Computed values

Within r2SCAN+rVV10, Ti(OiPr)4 adsorbed on hydroxylated rutile SnO2(110), with 4.7 terminal OH and 4.7 bridging OH per nm² (molecular adsorbate, areal density 0.58 nm⁻²) (remark: at best metastable, as a reacted form is lower in r2SCAN+rVV10) is found to have a shortest bond from adsorbate Ti to surface O of 2.23 Å, a minimum H-bond length, surface O-H···O (H···acceptor distance) of 1.40 Å, a largest adsorption-induced change in Ti-O bond length of 0.103 Å and a largest adsorption-induced change in C-O bond length of 0.028 Å.